Calculated properties

Task: estimate the PBEsol ΔSCF on r²SCAN+rVV10 geometries result for a surface Ru atom (bonded to H, 6 Al and 4 Ru; level with the adsorbate-free surface's top heavy atom) beside reacted (benzene)(1,3-cyclohexadiene)ruthenium (split into C12H13Ru (on Al and Ru) and H (on Ru)) on clean (110) surface of RuAl (1.00 nm⁻² coverage) (remark: its lab check passed, but had no case like this; other products may be lower).
Answer: E<sub>B</sub>(Ru 3d5/2) − E<sub>B</sub>(substrate Ru 3d5/2) -0.05 eV